Simulation summary

| Compound | Space group | Method | Theoretical energy gap [eV] |
|---|---|---|---|
| W2RuC2N | Amm2 | r²SCAN | 0.00 |
| LuInN2 | I41/amd | GGA-PBEsol | 1.15 |